Simulation summary

| crystal | space group | system | theory | remark | result |
|---|---|---|---|---|---|
| CuIn$_4$P$_4$Se | R3m, rhombohedral | - | GGA-PBEsol | - | DOS near E$_F$ (about ±0.2 eV) 0.318 states/eV per atom |
| Ti2MoAl | P42/mmc | - | GGA-PBEsol | - | DOS near E$_F$ (about ±0.2 eV) 1.392 states/eV per atom; arithmetic mean of the Voigt and Reuss shear moduli 41.86 GPa; E$_{Hill}$ 115.1 GPa; elastic stiffness c11 206.6 GPa; elastic stiffness c12 150.0 GPa; elastic stiffness c13 90.11 GPa |
| MgY$_3$N | Pm-3m, cubic | -3% equibiaxial strain in (001) | HSE | doubtful: the average over energy may be far from the value at the Fermi level itself, and can even change the other way | DOS near E$_F$ (about ±0.2 eV) 0.763 states/eV per atom |
| Sr$_2$ZrAlO$_6$ | Fm-3m, cubic | - | TM | - | DOS near E$_F$ (about ±0.2 eV) 0.459 states/eV per atom |
| VSnS3Se | P3m1 | - | LDA | - | DOS near E$_F$ (about ±0.2 eV) 0.323 states/eV per atom; spin polarisation near the Fermi level 44.86 %; largest local magnetic moment (spin contribution) 0.929 μB |
| CaZnPN | P4/nmm, tetragonal | - | revTPSS | - | DOS near E$_F$ (about ±0.2 eV) 0.192 states/eV per atom |
| PtCoO$_2$ delafossite | - | +2.25% shear, axes [0001] and [11-20] | GAM | - | DOS near E$_F$ (about ±0.2 eV) 0.272 states/eV per atom; mean Fermi velocity ⟨v$_F$⟩ 3.914 10⁵ m/s; strain-induced change in total energy 1.240 meV per atom; shearing stress 1.661 GPa |
| Ba$_2$CuAg | R3m, rhombohedral | - | r²SCAN | - | DOS near E$_F$ (about ±0.2 eV) 0.683 states/eV per atom; mean Fermi velocity ⟨v$_F$⟩ 3.678 10⁵ m/s; free-carrier plasma energy averaged over all directions 2.654 eV; ab-plane unscreened plasma frequency 2.619 eV; intraband plasma frequency ω$_p$ (E ∥ c) 2.722 eV; orientationally averaged ρλ figure of merit 36.72 10⁻¹⁶ Ω m² |